Simulation summary

We ran rev-vdW-DF2 on the surface reaction WO₂(C₂H₄)Cl_ads → WO₂Cl_ads + C₂H₄_ads over W(110) and found that its breaking W-C bond distance at the TS is 3.31 Å, its ν‡ (magnitude of the imaginary frequency, fixed slab) is 29 cm^-1, its net atomic Bader charges summed over the adsorbate in the transition state is -2.48 e and its change in forward activation energy on including zero-point energy is 0.00 eV.